{"compound": "rutile VO2", "method": "r²SCAN", "DOS near E_F (about ±0.2 eV) [states/eV per atom]": 0.461, "spin polarization ratio near the Fermi energy [%]": 100, "maximum site-projected spin moment [μB]": 1.118}
{"compound": "MoSi3C4 (11-20)", "space_group": "P3m1", "system": "7.8 Å film", "method": "PBE", "DOS near E_F (about ±0.2 eV) [states/eV per atom]": 0.268}